First-principles data

cassiterite (tin dioxide), substitutional In impurity at the Sn site, charge 0, spin 1/2, about Cs symmetry, nucleus: Sn with 6 O at 2.04 to 2.07 Å, 4.74 Å from the atom with the most spin | DD-PBE0 on HSE06 geometries (remark: the isotropic part lacks core polarization) | isotropic ¹¹⁹Sn hyperfine coupling a 11.6 MHz | axial ¹¹⁹Sn hyperfine coupling b (A∥ = a + 2b) 0.34 MHz